formula  system  method  remark  energy of mixing from YCl and YI as such sheets [meV/atom]
Y3ICl2  sheet  GGA-PBEsol  doubtful: the cell and its end members may not have kept one structure  -8.096